First-principles data

Q: What does r2SCAN meta-GGA give for an O atom (bonded to 2 In and 1 Ga; 2.46 Å from the defect) at an O vacancy holding two H (charge 0; as two H on metals; the missing O was bonded to 4 In; nearest metals In at 1.9 Å, In at 2.2 Å, In at 2.4 Å, In at 2.4 Å and Ga at 3.4 Å) in amorphous phase of In-Ga-Zn-O with 3:1:2 cation stoichiometry (remark: such values missed their lab check; a learned potential made the glass)?
A: The ¹⁷O quadrupole coupling constant (C_Q) is 4.14 MHz and the asymmetry parameter of the nuclear quadrupole interaction is 0.35.

Task: estimate the r2SCAN meta-GGA result for an O atom (bonded to 1 In and 2 Ga; 3.20 Å from the defect) at interstitial H (charge +1; as a hydroxyl; nearest metals Ga at 2.3 Å, Ga at 2.5 Å, Ga at 2.6 Å, In at 2.7 Å and In at 3.5 Å) in amorphous In-Ga-Zn oxide (In:Ga:Zn = 2:2:1) (remark: such values missed their lab check; a learned potential made the glass; includes a lasting rearrangement of the glass).
Answer: ¹⁷O quadrupole coupling constant (C_Q) 5.43 MHz and asymmetry parameter of the nuclear quadrupole interaction 0.34